Calculated properties

| Crystal | System | Theory | Remark | Mo-O distance in the transition state (breaking bond) [Å] | Magnitude of the transition state's imaginary frequency (rigid slab) [cm-1] | Net Bader charge on the adsorbate in the transition state [e] | Zero-point correction to the forward barrier [eV] |
|---|---|---|---|---|---|---|---|
| *MoOCl4 → *MoCl4 + *O on Mo(321) predosed with chlorine to 7.2 atoms nm⁻² | in-plane cell area 1.11 nm² | rev-vdW-DF2 | the layer rearranges into a higher form than its reference, and a lower one may exist; further bonds break past the saddle | 2.21 | 11 | -2.24 | -0.02 |